- α-cristobalite SiO2(101) with 4.9 Si-CH3 per nm², C atom (in CO2; bonded to 2 O, and to C of the surface) of reacted CO2 (turned into C2H3O2 (with CH3 from the slab, on Si)), coverage 0.61 per nm²: r²SCAN on r²SCAN+rVV10 geometries (remark: other products may be lower; less sure, as electrons probably drifted into a level that the hole pulls down) Bader charge of C with the core hole (hole charge included) 0.48 e, core-hole-induced increase in the adsorbate's Bader electron count (overestimates CT) 0.68
- bare Ru(0001), C atom (in C2H6N; bonded to 3 H and N; one of 2 alike) of the adsorbed product of the step SiMe3* → SiMe2* + Me* (earlier: SiMe3(NMe2) dissociates at its bond to NMe2), coverage 0.99 per nm²: r²SCAN on r²SCAN+rVV10 geometries (remark: the product may have lower forms) ground-state Bader charge of C 0.33 e, Bader charge of C with the core hole (hole charge included) -0.76 e, core-hole-induced increase in the adsorbate's Bader electron count (overestimates CT) 0.63, highest minus lowest initial-state C 1s core-level shift (CLS) among like atoms 0.15 eV